{"compound": "Ba6ZrSe6S2", "space_group": "I4/mmm", "method": "revTPSS", "remark": "doubtful: it includes the strain energy of another functional's geometry", "ΔH_mix relative to Ba6ZrS8 (Fm-3m) and Ba6ZrSe8 (Fm-3m) [meV per atom]": 8.269}